Sb-doped InGaZnO4 (R3m, 25% of Zn sites substituted, 3.1×10²¹ cm⁻³), Ga and Zn on separate crystal planes, periodically arranged neutral dopants, cell fixed to the undoped r2SCAN one, site point group m, spin-orbit interaction omitted by r²SCAN (remark: not checked against measurements; its carriers are neither clearly free nor bound; the valence band edge is ill-defined) → calculated mean energy of the Sb s level in the gap (above the valence band edge) 1.27 eV, calculated bottom of the Sb s level in the gap (above the valence band edge) 0.790 eV, calculated top of the Sb s level in the gap (above the valence band edge) 1.51 eV, filling of the Sb s level in the gap 100 %, share on Sb of the Sb s level in the gap 30 %
InGaZnO4 (R3m) with Sb on 6.25% of the Zn sites (7.7×10²⁰ cm⁻³), crystal with Ga and Zn in separate layers, periodic array of neutral dopants, at the undoped r2SCAN lattice, site symmetry m, no spin-orbit coupling by r²SCAN (remark: not checked against measurements) → calculated mean energy of the Sb s level in the gap (above the valence band edge) 1.29 eV, calculated bottom of the Sb s level in the gap (above the valence band edge) 1.23 eV, calculated top of the Sb s level in the gap (above the valence band edge) 1.33 eV, filling of the Sb s level in the gap 100 %, share on Sb of the Sb s level in the gap 28 %
InGaZnO4 (R3m) with Sb on 11.1% of the Ga sites (1.4×10²¹ cm⁻³), crystal with Ga and Zn in separate layers, periodic array of neutral dopants, at the undoped r2SCAN lattice, no spin-orbit coupling by TASK on r2SCAN geometries (remark: not checked against measurements) → calculated mean energy of the Sb s level in the gap (above the valence band edge) 1.89 eV, calculated bottom of the Sb s level in the gap (above the valence band edge) 1.51 eV, calculated top of the Sb s level in the gap (above the valence band edge) 1.99 eV, filling of the Sb s level in the gap 100 %, share on Sb of the Sb s level in the gap 32 %
InGaZnO4 (R3m) with Sb on 11.1% of the Zn sites (1.4×10²¹ cm⁻³), crystal with Ga and Zn in separate layers, periodic array of neutral dopants, at the undoped r2SCAN lattice, no spin-orbit coupling by HSE06 on r2SCAN geometries (remark: not checked against measurements) → calculated mean energy of the Sb s level in the gap (above the valence band edge) 1.80 eV, calculated bottom of the Sb s level in the gap (above the valence band edge) 1.73 eV, calculated top of the Sb s level in the gap (above the valence band edge) 1.88 eV, filling of the Sb s level in the gap 100 %, share on Sb of the Sb s level in the gap 32 %
β-Ga2O3:Sb (C2/m) with [Sb] = 3.2×10²¹ cm⁻³ (8.33% of the Ga sites), periodic neutral impurity centers of C_1h symmetry, 6 O in the first coordination shell, pristine r2SCAN lattice vectors, non-SOC calculation by TASK on r2SCAN geometries (remark: not checked against measurements) → calculated mean energy of the Sb s level in the gap (above the valence band edge) 2.57 eV, calculated bottom of the Sb s level in the gap (above the valence band edge) 2.14 eV, calculated top of the Sb s level in the gap (above the valence band edge) 2.74 eV, filling of the Sb s level in the gap 100 %, share on Sb of the Sb s level in the gap 35 %